Calculated properties

rev-vdW-DF2 gives substitutional Ir at a site 4.3 Å below the Rh(111) surface a Δz of Ir from the topmost clean-surface atoms (positive outward) of -4.33 Å, an off-centre displacement of the iridium atom of 0.00 Å, a d_min(Ir–Rh) of 2.68 Å, a Bader effective charge of Ir of -0.12 e and a largest atomic displacement in the host lattice of 0.01 Å. rev-vdW-DF2 predicts that Ir substituting for one Si atom at a depth of 4.4 Å in Co/Si-terminated CoSi(100) has a Δz of Ir from the topmost clean-surface atoms (positive outward) of -4.32 Å, an off-centre displacement of the iridium atom of 0.13 Å, a d_min(Ir–Co) of 2.52 Å, a d_min(Ir–Si) of 2.57 Å, a Bader effective charge of Ir of -0.77 e and a largest atomic displacement in the host lattice of 0.34 Å. rev-vdW-DF2 predicts that Ir-substituted NiSi₂(111) (Si-terminated, one Si → Ir, site depth 4.6 Å) has a Δz of Ir from the topmost clean-surface atoms (positive outward) of -4.62 Å, an off-centre displacement of the iridium atom of 0.01 Å, a d_min(Ir–Ni) of 2.52 Å, a d_min(Ir–Si) of 2.53 Å, a Bader effective charge of Ir of -0.93 e and a largest atomic displacement in the host lattice of 0.31 Å.